Relaxed structures from a DFT study of an N vacancy near the interface of Si3N4 on the polar faces of Al0.25Ga0.75N

They can include metastable forms and reference structures, such as a clean host or a free molecule. Learned potentials proposed many of the starting structures, and made any amorphous part.

A reaction's end (Al20Ga55H22N145Si50, charge +2), relaxed in r2SCAN:
292
Lattice="11.4786 0 0 -0.4415 11.4701 0 -0.3003 -0.2072 23.7841" pbc="T T T"
N 10.279 1.14 0.23
Al 0.621 1.672 0.35
N 0.063 6.632 0.535
N 9.185 4.425 0.661
N 7.039 1.993 0.773
N 0.72 3.547 0.758
N 6.114 5.041 0.772
N 2.176 8.898 0.835
N 10.638 9.672 0.811
N 4.322 11.074 0.778
N 3.861 2.702 0.878
N 3.129 5.791 0.943
N 8.338 7.38 0.915
N 5.287 8.043 0.915
N 7.56 10.426 0.986
N 1.662 0.44 1.18
Ga 8.8 2.521 1.207
Ga 10.17 7.843 1.337
Al 9.343 10.99 1.274
Ga 6.619 0.266 1.375
Ga 5.774 3.218 1.435
Ga 2.553 4.099 1.44
Ga 10.957 4.865 1.406
Ga 1.814 7.03 1.37
Ga 3.526 0.901 1.535
Ga 7.861 5.587 1.455
Al 4.789 6.269 1.464
Ga 7.034 8.644 1.547
Ga 3.956 9.314 1.513
Al 0.876 10.075 1.482
H 1.274 0.739 2.094
N 8.907 2.491 3.214
N 9.345 10.985 3.2
N 6.583 0.198 3.331
N 11.016 4.81 3.313
N 10.152 7.836 3.29
N 3.522 0.938 3.438
N 5.718 3.306 3.369
N 2.577 4.008 3.387
N 7.867 5.54 3.368
N 4.855 6.315 3.376
N 1.773 7.106 3.363
N 7.003 8.624 3.449
N 3.944 9.313 3.428
N 0.924 10.084 3.359
Ga 7.078 1.99 3.93
Al 3.067 5.807 3.932
Ga 10.283 1.276 3.95
Ga 3.95 2.76 4.018
Ga 0.821 3.445 4.006
Ga 9.245 4.277 3.956
Al 6.13 5.054 3.99
Ga 0.011 6.589 4.005
Ga 8.376 7.339 3.988
Al 5.269 8.068 4.026
Al 2.198 8.83 4.03
Ga 10.588 9.64 3.954
Ga 7.532 10.452 3.962
Ga 1.764 0.403 4.115
Ga 4.425 11.119 4.064
N 3.031 5.825 5.846
N 10.159 1.222 5.898
N 7.039 1.946 5.889
N 3.937 2.742 5.941
N 0.814 3.524 5.945
N 9.29 4.288 5.895
N 6.144 5.035 5.862
N 0.007 6.545 5.943
N 8.375 7.352 5.912
N 5.232 8.121 5.895
N 2.206 8.838 5.914
N 10.582 9.642 5.889
N 7.477 10.454 5.906
N 1.747 0.44 6.001
N 4.421 11.119 5.995
Al 6.603 0.205 6.547
Ga 8.808 2.49 6.524
Ga 5.719 3.251 6.547
Al 11.014 4.792 6.539
Ga 7.91 5.549 6.509
Ga 4.809 6.31 6.53
Al 1.758 7.076 6.512
Ga 10.148 7.86 6.548
Ga 7.019 8.639 6.512
Al 3.938 9.352 6.548
Ga 3.527 0.962 6.621
Ga 0.418 1.735 6.63
Ga 2.611 4.042 6.554
Ga 0.867 10.103 6.613
Ga 9.257 10.911 6.558
N 6.57 0.207 8.439
N 11.02 4.78 8.425
N 7.856 5.545 8.434
N 1.753 7.084 8.391
N 6.973 8.621 8.447
N 3.95 9.321 8.425
N 8.788 2.491 8.457
N 5.662 3.273 8.494
N 2.64 3.995 8.499
N 4.853 6.306 8.479
N 10.135 7.904 8.479
N 9.244 10.908 8.499
N 3.46 0.994 8.556
N 0.448 1.692 8.57
N 0.876 10.177 8.557
Ga 9.226 4.303 9.041
Ga -0.014 6.593 9.044
Ga 8.34 7.353 9.025
Al 5.25 8.081 9.041
Ga 10.11 1.225 9.139
Ga 7.01 1.989 9.109
Al 3.931 2.753 9.131
Al 6.134 5.024 9.06
Ga 3.048 5.806 9.109
Ga 2.186 8.84 9.14
Ga 7.458 10.399 9.099
Ga 4.346 11.121 9.091
Al 1.751 0.444 9.206
Ga 0.868 3.515 9.165
Ga 10.581 9.683 9.218
N 6.143 4.993 10.947
N 8.356 7.378 10.927
N 5.223 8.078 10.921
N 3.921 2.761 11.023
N 9.208 4.305 10.956
N 2.978 5.833 11.047
N -0.006 6.635 10.959
N 4.278 11.04 11.02
N 1.71 0.451 11.123
N 10.082 1.288 11.072
N 7.052 1.972 11.072
N 2.195 8.795 11.094
N 7.446 10.404 11.052
N 0.831 3.49 11.151
N 10.571 9.751 11.223
Ga 10.975 4.861 11.542
Ga 6.481 0.158 11.603
Al 8.797 2.573 11.589
Ga 7.873 5.615 11.585
Ga 4.798 6.262 11.564
Ga 10.108 7.896 11.613
Ga 6.992 8.59 11.571
Al 3.942 9.257 11.621
Ga 3.501 0.965 11.73
Al 0.365 1.701 11.676
Ga 5.689 3.228 11.652
Al 1.68 7.06 11.689
Ga 2.615 4.052 11.799
Ga 9.139 11.019 11.78
Ga 0.957 10.108 11.881
H 3.781 1.143 13.315
H 0.226 1.504 13.251
N 6.08 -0.011 13.426
N 8.925 2.946 13.39
N 10.782 5.198 13.461
N 8.065 5.77 13.497
N 5.003 6.098 13.46
N 9.983 7.818 13.501
N 6.967 8.28 13.454
N 1.385 7.147 13.555
N 4.051 8.684 13.562
N 5.568 3.143 13.739
N 2.943 4.272 13.671
N 9.002 -0.005 13.807
N 1.58 9.832 13.811
H -0.028 4.534 13.884
Si 9.133 4.564 13.939
H 6.537 3.389 13.973
Si 8.383 7.413 14.003
Si 5.477 7.61 14.043
H 4.258 9.618 13.954
Si -0.225 6.838 14.117
Si 4.546 4.651 14.223
H 0.426 2.653 14.292
Si 2.374 8.34 14.315
Si 5.569 1.332 14.433
H 9.305 10.974 14.36
Si 6.939 11.179 14.492
Si 8.808 1.721 14.565
N 0.534 3.384 15.01
N 7.231 1.38 15.148
Si 2.154 3.896 15.126
Si 0.888 10.608 15.093
N 1.512 0.809 15.374
N 10.657 10.646 15.496
N 9.178 4.318 15.608
N 3.345 2.74 15.727
N 8.438 7.854 15.708
N 4.627 0.461 15.774
N 10.069 1.836 15.761
N 5.661 7.646 15.756
N 6.564 10.173 15.797
N -0.405 6.788 15.869
Si 10.594 3.455 16.023
N 4.689 4.835 15.961
N 2.783 8.048 16.009
Si -0.122 0.808 16.098
Si 2.999 1.178 16.154
H 9.022 5.117 16.208
N 1.927 5.251 16.255
Si 7.006 8.579 16.286
Si 9.778 7.58 16.732
Si 4.346 7.929 16.747
N 1.259 10.031 16.741
Si 5.231 10.86 16.766
H 6.378 2.054 16.926
Si 4.511 3.346 16.851
Si 0.474 5.752 16.999
Si 3.418 5.393 17.058
Si -0.396 10.195 17.116
Si 2.482 9.171 17.436
N 4.217 9.574 17.397
N 11.048 4.21 17.469
N 5.668 2.368 17.597
H 6.755 6.062 17.705
N -0.184 0.314 17.825
N 2.565 1.35 17.813
N 10.275 8.914 17.767
N 9.356 6.439 17.933
N 6.803 0.117 18.028
N 4.023 6.704 17.955
N 7.035 8.746 18.003
N 3.464 4.005 18.077
H 1.968 0.625 18.184
H 8.713 2.171 18.315
N 0.566 6.747 18.445
Si 7.884 6.017 18.645
Si 7.313 10.343 18.707
Si 2.63 2.735 18.808
N 9.551 2.213 18.893
Si 10.001 3.896 18.878
Si 5.894 1.274 19.006
Si 10.261 0.684 19.171
N 8.304 4.45 19.194
Si 10.52 6.517 19.212
N 2.067 8.865 19.183
N 8.914 10.658 19.301
Si 10.06 9.301 19.454
Si 6.441 8.124 19.563
Si 4.223 6.291 19.668
N 4.921 -0.035 19.826
Si 1.564 7.289 19.778
N 1.259 3.03 19.874
N 10.874 4.978 19.922
N 5.375 4.924 20.04
N 3.72 2.336 20.057
N 2.515 5.871 20.119
N 7.455 6.881 20.112
N 4.835 7.927 20.133
N 6.565 9.758 20.15
N 6.348 2.493 20.241
N 9.863 7.784 20.156
Si 7.061 4.071 20.282
N 2.064 0.329 20.387
Si 1.082 4.687 20.416
N -0.09 9.901 20.428
Si 1.651 10.069 20.417
Si 4.855 3.386 20.602
Si 4.721 9.738 20.635
Si 3.698 0.755 20.653
N 10.849 0.943 20.878
Si 0.984 1.575 20.867
H -0.468 10.718 20.917
Si 8.657 7.422 21.309
N 0.674 7.411 21.412
H 0.118 8.266 21.354
N 3.072 9.889 21.529
Si 7.186 10.122 21.732
N 8.227 0.342 21.89
H 7.399 0.922 22.046
N 7.304 4.37 22.027
N 0.772 4.877 22.137
Si 9.672 1.286 22.201
N 9.522 6.083 22.225
N 8.177 8.81 22.161
N 9.997 3.094 22.285
N 4.523 3.658 22.292
N 5.474 10.135 22.25
N 3.995 0.919 22.354
H 5.403 6.18 22.417
N 1.289 2.097 22.508
Si -0.18 6.288 22.485
Si 8.906 4.465 22.663
Si 0.217 3.46 22.794
Si 5.761 4.803 22.801
Si 4.009 10.793 22.8
Si 3.592 2.412 22.967
H 1.94 8.661 23.596
H 10.302 9.427 23.57
H 7.981 7.317 23.687
H 5.014 7.896 23.678
H 7.209 10.03 23.778

A reaction's end (Al20Ga55H22N145Si50, charge +2), relaxed in r2SCAN:
292
Lattice="11.4786 0 0 -0.4415 11.4701 0 -0.3003 -0.2072 23.7841" pbc="T T T"
H 7.252 10.316 0.008
N 10.184 1.197 0.472
N 0.036 6.636 0.537
N 9.167 4.417 0.674
N 6.98 1.988 0.774
N 3.818 2.72 0.828
N 6.081 5.037 0.757
N 2.121 8.913 0.814
N 10.559 9.691 0.792
N 4.289 11.086 0.773
N 1.625 0.448 0.928
N 0.726 3.518 0.85
N 3.093 5.811 0.942
N 8.294 7.38 0.903
N 5.235 8.048 0.893
N 7.456 10.425 0.992
Ga 8.722 2.52 1.222
Al 0.298 1.742 1.337
Ga 10.125 7.854 1.312
Al 9.229 10.966 1.29
Ga 6.541 0.284 1.411
Ga 5.693 3.211 1.385
Ga 2.572 4.108 1.44
Ga 10.931 4.901 1.387
Ga 7.824 5.584 1.432
Al 4.76 6.275 1.437
Ga 1.781 7.051 1.361
Al 0.815 10.126 1.412
Ga 3.448 0.928 1.464
Ga 6.977 8.635 1.53
Ga 3.905 9.328 1.485
N 8.821 2.52 3.23
N 9.246 10.956 3.207
N 5.662 3.322 3.344
N 10.963 4.847 3.301
N 10.104 7.852 3.272
N 0.863 10.111 3.292
N 6.521 0.217 3.355
N 3.461 0.961 3.376
N 2.563 4.046 3.387
N 7.825 5.553 3.354
N 4.821 6.334 3.358
N 1.73 7.127 3.355
N 6.949 8.625 3.437
N 3.894 9.328 3.406
Ga 10.132 1.254 3.914
Ga 7.003 2.017 3.932
Al 3.044 5.845 3.92
Ga 10.533 9.65 3.931
Ga 1.734 0.394 4.013
Ga 3.912 2.771 4.001
Ga 0.81 3.598 4
Ga 9.193 4.298 3.953
Al 6.087 5.065 3.97
Ga -0.035 6.629 3.994
Ga 8.328 7.349 3.973
Al 5.22 8.081 4.011
Al 2.149 8.855 3.997
Ga 7.45 10.443 3.968
Ga 4.358 11.134 4.041
N 6.106 5.048 5.848
N 2.996 5.845 5.835
N 1.694 0.465 5.914
N 10.122 1.237 5.854
N 6.996 1.962 5.888
N 3.899 2.753 5.923
N 0.774 3.542 5.914
N 9.254 4.306 5.889
N -0.03 6.562 5.931
N 8.337 7.366 5.9
N 5.191 8.137 5.882
N 2.161 8.861 5.885
N 10.543 9.655 5.866
N 7.429 10.464 5.907
N 4.369 11.137 5.975
Al 6.555 0.219 6.537
Ga 8.768 2.507 6.508
Ga 5.68 3.268 6.541
Ga 2.584 4.06 6.54
Al 10.973 4.813 6.532
Ga 7.871 5.565 6.502
Ga 4.777 6.326 6.522
Al 1.723 7.097 6.498
Ga 10.11 7.876 6.539
Ga 6.978 8.648 6.508
Al 3.896 9.368 6.532
Ga 9.217 10.92 6.539
Ga 3.475 0.975 6.592
Ga 0.381 1.745 6.589
Ga 0.826 10.129 6.58
N 6.539 0.218 8.429
N 8.765 2.501 8.44
N 10.996 4.792 8.413
N 7.83 5.555 8.427
N 1.729 7.099 8.377
N 6.948 8.629 8.442
N 3.923 9.332 8.41
N 3.425 1.004 8.529
N 0.421 1.703 8.531
N 5.634 3.285 8.486
N 2.613 4.008 8.482
N 4.829 6.318 8.47
N 10.109 7.915 8.468
N 0.848 10.194 8.526
N 9.217 10.921 8.479
Ga 9.201 4.313 9.035
Ga -0.036 6.606 9.036
Ga 8.316 7.362 9.022
Al 5.225 8.093 9.036
Ga 10.087 1.236 9.123
Ga 6.985 1.999 9.098
Al 3.904 2.761 9.117
Al 6.11 5.035 9.057
Ga 3.024 5.82 9.1
Ga 2.159 8.856 9.128
Ga 7.431 10.411 9.089
Ga 4.316 11.133 9.08
Al 1.721 0.455 9.186
Ga 0.844 3.523 9.151
Ga 10.557 9.696 9.204
N 9.196 4.312 10.95
N 6.13 5.001 10.944
N 8.345 7.382 10.924
N 5.212 8.088 10.916
N 3.905 2.765 11.007
N 2.967 5.841 11.039
N -0.016 6.642 10.95
N 7.433 10.412 11.043
N 4.264 11.05 11.009
N 1.688 0.455 11.099
N 10.07 1.295 11.056
N 7.041 1.982 11.06
N 0.82 3.495 11.136
N 2.182 8.806 11.083
N 10.558 9.756 11.209
Ga 10.966 4.867 11.536
Ga 6.467 0.168 11.596
Al 8.787 2.58 11.586
Ga 5.673 3.23 11.641
Ga 7.861 5.62 11.588
Ga 4.786 6.272 11.563
Ga 10.099 7.901 11.61
Ga 6.984 8.597 11.569
Al 3.931 9.268 11.618
Ga 3.477 0.969 11.724
Al 0.352 1.706 11.666
Al 1.671 7.069 11.683
Ga 2.607 4.058 11.794
Ga 9.129 11.026 11.771
Ga 0.945 10.116 11.878
H 0.224 1.505 13.241
H 3.713 1.124 13.297
N 6.093 0.008 13.424
N 8.939 2.945 13.389
N 10.792 5.199 13.457
N 8.073 5.77 13.499
N 5.008 6.108 13.457
N 9.993 7.818 13.499
N 6.979 8.284 13.453
N 1.394 7.148 13.551
N 4.058 8.692 13.56
N 5.578 3.141 13.73
N 2.953 4.274 13.663
N 9.022 -0.006 13.802
N 1.576 9.83 13.813
H 6.55 3.392 13.948
H -0.018 4.533 13.877
Si 9.144 4.565 13.94
Si 8.394 7.415 14.008
Si 5.488 7.617 14.046
H 4.26 9.626 13.956
Si -0.214 6.839 14.119
Si 4.557 4.656 14.217
H 0.441 2.652 14.298
Si 2.383 8.34 14.318
H 9.321 10.969 14.355
Si 5.609 1.343 14.453
Si 6.957 11.179 14.486
Si 8.836 1.721 14.569
N 0.549 3.388 15.009
Si 2.171 3.896 15.124
Si 0.896 10.604 15.106
N 7.26 1.38 15.152
N 1.526 0.806 15.378
N 10.668 10.647 15.525
N 9.199 4.319 15.608
N 3.37 2.738 15.716
N 8.462 7.854 15.715
N 4.657 0.463 15.773
N 10.091 1.835 15.772
N 5.686 7.65 15.759
N 6.586 10.173 15.792
N -0.384 6.788 15.872
Si 10.613 3.456 16.03
N 4.711 4.836 15.951
N 2.805 8.044 16.01
Si -0.101 0.808 16.126
Si 3.023 1.176 16.145
H 9.035 5.113 16.213
N 1.95 5.249 16.253
Si 7.032 8.584 16.294
Si 9.802 7.58 16.747
N 1.28 10.022 16.75
Si 4.541 3.345 16.843
Si 4.369 7.927 16.75
Si 5.263 10.86 16.774
H 6.421 2.061 16.928
Si 0.499 5.748 17.005
Si 3.443 5.392 17.055
Si -0.372 10.193 17.142
Si 2.506 9.165 17.445
N 4.242 9.574 17.394
N 11.071 4.206 17.476
N 5.699 2.365 17.589
H 6.798 6.045 17.701
N 2.594 1.347 17.799
N 10.297 8.913 17.793
N -0.15 0.311 17.856
N 9.392 6.432 17.944
N 6.852 0.115 18.035
N 4.049 6.701 17.959
N 7.079 8.759 18.011
N 3.497 4.004 18.066
H 2.014 0.617 18.185
N 0.601 6.74 18.448
H 8.753 2.14 18.46
Si 7.922 5.993 18.649
Si 7.367 10.352 18.731
Si 2.664 2.734 18.79
Si 10.054 3.885 18.906
Si 5.927 1.272 19.006
N 9.626 2.202 18.982
Si 10.344 0.677 19.247
N 8.348 4.429 19.201
Si 10.56 6.507 19.223
N 2.104 8.846 19.191
N 8.97 10.664 19.364
Si 10.107 9.29 19.49
Si 6.492 8.12 19.569
Si 4.265 6.279 19.675
N 4.975 -0.057 19.823
N 1.286 3.028 19.831
Si 1.602 7.265 19.789
N 10.919 4.975 19.945
N 3.771 2.314 20.015
N 5.418 4.908 20.033
N 2.556 5.855 20.139
N 7.492 6.863 20.109
N 4.886 7.924 20.133
N 6.382 2.477 20.238
N 9.901 7.767 20.175
N 6.63 9.752 20.175
Si 7.097 4.047 20.287
N 2.127 0.312 20.374
Si 1.708 10.055 20.426
Si 1.119 4.659 20.462
N -0.035 9.882 20.459
Si 3.76 0.744 20.647
Si 4.881 3.373 20.606
Si 4.777 9.732 20.65
Si 1.11 1.597 20.884
N 10.971 0.937 20.985
H -0.399 10.702 20.958
Si 8.69 7.381 21.316
N 0.705 7.367 21.426
H 0.154 8.226 21.377
N 3.129 9.874 21.537
Si 7.257 10.09 21.763
N 8.352 0.292 22.009
N 7.334 4.325 22.034
N 0.773 4.817 22.194
N 9.54 6.034 22.223
N 8.215 8.756 22.186
H 7.541 0.841 22.321
N 4.039 0.934 22.342
Si 9.783 1.272 22.305
N 4.496 3.653 22.272
N 5.53 10.146 22.27
N 1.622 2.243 22.427
N 10.086 3.038 22.378
H 5.455 6.159 22.393
Si -0.168 6.239 22.486
Si 8.939 4.42 22.676
Si 5.754 4.766 22.779
Si 4.048 10.822 22.794
Si 3.422 2.422 22.881
Si 0.339 3.344 22.885
H 1.901 8.663 23.576
H 10.178 9.437 23.551
H 1.367 0.354 23.691
H 7.936 7.338 23.675
H 4.968 7.901 23.656

A reaction's end (Al20Ga55H22N145Si50, charge +2), relaxed in r2SCAN:
292
Lattice="11.4786 0 0 -0.4415 11.4701 0 -0.3003 -0.2072 23.7841" pbc="T T T"
H 7.501 10.246 -0.001
N 10.27 1.166 0.287
N 0.052 6.635 0.535
Al 0.621 1.648 0.564
N 9.178 4.421 0.662
N 7.027 1.989 0.775
N 0.723 3.549 0.791
N 6.096 5.031 0.764
N 2.159 8.898 0.844
N 10.626 9.676 0.816
N 4.33 11.078 0.777
N 3.835 2.706 0.855
N 8.328 7.375 0.911
N 5.278 8.044 0.907
N 3.118 5.798 0.951
N 7.556 10.428 0.992
N 1.675 0.419 1.226
Ga 8.784 2.519 1.185
Ga 10.16 7.856 1.324
Al 9.34 10.992 1.271
Ga 6.599 0.262 1.361
Ga 5.726 3.2 1.393
Ga 2.566 4.098 1.434
Ga 10.945 4.882 1.391
Ga 7.841 5.581 1.438
Al 4.782 6.271 1.448
Ga 1.806 7.041 1.36
Ga 3.457 0.893 1.489
Ga 7.024 8.643 1.532
Ga 3.941 9.322 1.495
Al 0.874 10.141 1.468
N 8.858 2.517 3.211
N 9.334 10.981 3.204
N 6.593 0.198 3.327
N 5.693 3.315 3.348
N 10.984 4.843 3.307
N 10.129 7.846 3.285
N 3.579 0.942 3.415
N 2.58 4.016 3.386
N 7.85 5.545 3.359
N 4.85 6.319 3.367
N 1.762 7.083 3.362
N 6.991 8.621 3.44
N 3.938 9.309 3.421
N 0.91 10.009 3.36
H 0.277 1.926 3.599
Ga 7.029 2.005 3.915
Al 3.074 5.814 3.922
Ga 1.913 0.247 3.99
Ga 10.053 1.241 3.989
Ga 3.945 2.757 4.011
Ga 0.834 3.631 4.033
Ga 9.218 4.295 3.957
Al 6.116 5.054 3.977
Ga -0.01 6.622 4.001
Ga 8.36 7.339 3.98
Al 5.26 8.067 4.016
Al 2.202 8.791 4.022
Ga 10.577 9.633 3.956
Ga 7.507 10.432 3.959
Ga 4.449 11.109 4.049
N 3.022 5.829 5.841
N 1.724 0.45 5.883
N 10.132 1.228 5.895
N 7.022 1.951 5.881
N 3.923 2.748 5.935
N 0.799 3.543 5.938
N 9.276 4.295 5.895
N 6.132 5.036 5.854
N -0.006 6.552 5.941
N 8.363 7.355 5.908
N 5.224 8.122 5.888
N 2.199 8.837 5.907
N 10.563 9.646 5.888
N 7.463 10.455 5.904
N 4.41 11.119 5.985
Al 6.588 0.209 6.543
Ga 8.78 2.506 6.532
Ga 5.705 3.256 6.545
Al 10.994 4.806 6.547
Ga 7.893 5.557 6.508
Ga 4.801 6.313 6.526
Al 1.748 7.079 6.51
Ga 7.006 8.639 6.512
Al 3.93 9.353 6.541
Ga 3.505 0.963 6.586
Ga 0.415 1.734 6.58
Ga 2.609 4.05 6.556
Ga 10.133 7.864 6.55
Ga 0.856 10.115 6.58
Ga 9.24 10.903 6.565
N 6.56 0.212 8.434
N 11.009 4.784 8.426
N 7.844 5.549 8.433
N 1.744 7.087 8.387
N 6.965 8.624 8.446
N 3.943 9.323 8.418
N 3.442 0.994 8.526
N 0.44 1.692 8.526
N 8.777 2.496 8.456
N 5.652 3.276 8.49
N 2.63 3.999 8.495
N 4.845 6.309 8.475
N 10.125 7.907 8.478
N 0.867 10.186 8.527
N 9.232 10.912 8.498
Ga 9.214 4.309 9.045
Ga -0.022 6.598 9.046
Ga 8.331 7.356 9.027
Al 5.241 8.084 9.04
Ga 10.105 1.23 9.127
Ga 6.998 1.992 9.11
Al 3.92 2.751 9.121
Al 6.124 5.027 9.061
Ga 3.04 5.81 9.109
Ga 2.176 8.847 9.129
Ga 7.445 10.403 9.101
Ga 4.333 11.125 9.08
Al 1.739 0.446 9.186
Ga 0.858 3.513 9.154
Ga 10.576 9.688 9.211
N 6.136 4.995 10.948
N 8.349 7.379 10.928
N 5.218 8.081 10.919
N 3.913 2.759 11.011
N 9.201 4.309 10.957
N 2.973 5.835 11.045
N -0.011 6.637 10.958
N 4.271 11.044 11.01
N 1.696 0.45 11.098
N 10.078 1.292 11.06
N 7.047 1.976 11.07
N 0.825 3.489 11.139
N 2.187 8.799 11.084
N 7.438 10.408 11.052
N 10.566 9.752 11.214
Ga 10.972 4.862 11.542
Ga 6.471 0.163 11.603
Al 8.793 2.576 11.589
Ga 5.679 3.227 11.649
Ga 7.866 5.617 11.59
Ga 4.792 6.266 11.567
Ga 10.103 7.898 11.613
Ga 6.987 8.593 11.572
Al 3.935 9.262 11.617
Ga 3.484 0.963 11.725
Al 0.361 1.7 11.669
Al 1.675 7.064 11.688
Ga 2.611 4.051 11.795
Ga 9.135 11.023 11.775
Ga 0.952 10.112 11.878
H 0.23 1.498 13.243
H 3.712 1.123 13.3
N 6.081 0.007 13.428
N 8.932 2.946 13.39
N 10.785 5.199 13.46
N 8.067 5.771 13.5
N 5.003 6.103 13.46
N 9.984 7.819 13.501
N 6.969 8.282 13.454
N 1.386 7.15 13.553
N 4.051 8.689 13.559
N 5.568 3.142 13.738
N 2.943 4.275 13.666
N 9.009 -0.004 13.803
N 1.574 9.834 13.809
H -0.025 4.534 13.885
Si 9.137 4.565 13.941
H 6.539 3.394 13.962
Si 8.385 7.415 14.007
Si 5.478 7.615 14.046
H 4.256 9.623 13.954
Si -0.223 6.841 14.119
Si 4.545 4.655 14.223
H 0.43 2.653 14.298
Si 2.375 8.343 14.316
H 9.31 10.973 14.358
Si 5.594 1.344 14.454
Si 6.945 11.182 14.49
Si 8.822 1.722 14.568
N 0.537 3.388 15.01
Si 2.157 3.899 15.125
Si 0.887 10.608 15.096
N 7.247 1.383 15.154
N 1.515 0.81 15.373
N 10.658 10.65 15.507
N 9.185 4.319 15.609
N 3.352 2.743 15.722
N 8.444 7.857 15.712
N 4.638 0.47 15.775
N 10.078 1.837 15.767
N 5.667 7.651 15.757
N 6.57 10.177 15.794
N -0.402 6.79 15.87
Si 10.6 3.457 16.029
N 4.691 4.839 15.958
N 2.789 8.049 16.008
Si -0.115 0.809 16.112
Si 3.004 1.182 16.15
H 9.023 5.115 16.212
N 1.93 5.255 16.252
Si 7.013 8.585 16.29
Si 9.783 7.582 16.74
Si 4.351 7.931 16.749
N 1.264 10.028 16.74
Si 5.242 10.864 16.773
H 6.395 2.068 16.937
Si 4.516 3.35 16.851
Si 0.479 5.754 17.003
Si 3.421 5.397 17.058
Si -0.39 10.196 17.126
Si 2.488 9.173 17.44
N 4.223 9.578 17.393
N 11.055 4.21 17.475
N 5.674 2.374 17.599
H 6.767 6.056 17.706
N -0.171 0.314 17.838
N 2.564 1.355 17.804
N 10.279 8.916 17.777
N 9.366 6.437 17.939
N 6.817 0.123 18.032
N 4.029 6.706 17.957
N 7.05 8.757 18.005
N 3.467 4.009 18.073
H 1.979 0.626 18.184
H 8.725 2.158 18.389
N 0.575 6.75 18.445
Si 7.894 6.009 18.65
Si 7.331 10.353 18.717
Si 2.64 2.735 18.804
N 9.584 2.212 18.934
Si 10.017 3.896 18.893
Si 5.895 1.277 19.011
Si 10.298 0.685 19.207
N 8.315 4.443 19.202
Si 10.531 6.519 19.218
N 2.076 8.864 19.184
N 8.935 10.667 19.325
Si 10.073 9.302 19.469
Si 6.457 8.127 19.564
Si 4.236 6.288 19.672
N 4.936 -0.048 19.821
Si 1.574 7.288 19.781
N 1.279 3.034 19.879
N 10.891 4.982 19.931
N 3.749 2.316 20.025
N 5.383 4.913 20.042
N 2.526 5.873 20.125
N 7.463 6.878 20.112
N 4.851 7.927 20.131
N 6.357 2.486 20.248
N 9.869 7.783 20.163
N 6.586 9.759 20.156
Si 7.065 4.062 20.286
N 2.084 0.327 20.381
Si 1.098 4.686 20.434
N -0.073 9.898 20.439
Si 1.669 10.068 20.424
Si 4.855 3.376 20.615
Si 4.736 9.737 20.642
Si 3.72 0.745 20.653
N 10.902 0.946 20.929
Si 1.038 1.585 20.893
H -0.445 10.709 20.942
Si 8.661 7.415 21.313
N 0.679 7.404 21.414
H 0.128 8.263 21.359
N 3.09 9.884 21.53
Si 7.201 10.12 21.742
N 8.267 0.334 21.92
N 7.304 4.353 22.032
H 7.442 0.912 22.104
Si 9.711 1.285 22.238
N 0.775 4.873 22.156
N 9.523 6.071 22.223
N 8.18 8.797 22.171
N 3.999 0.929 22.349
N 10.035 3.084 22.312
N 4.471 3.65 22.286
N 5.488 10.147 22.253
H 5.4 6.163 22.409
N 1.442 2.164 22.515
Si -0.18 6.281 22.484
Si 8.913 4.453 22.662
Si 0.264 3.44 22.829
Si 5.732 4.778 22.79
Si 4.016 10.811 22.801
Si 3.442 2.408 22.927
H 1.922 8.675 23.604
H 10.298 9.437 23.575
H 7.971 7.317 23.684
H 5.006 7.897 23.67
